First-principles data

## Heusler MnCo$_2$Sb
WC results
mean carrier speed at the Fermi energy: 3.416 10⁵ m/s
maximum local spin moment: 3.303 Bohr magnetons

## cubic LaIn$_3$ in Pm$\bar{3}$m, #221
PBEsol results
remark: doubtful
mean carrier speed at the Fermi energy: 5.815 10⁵ m/s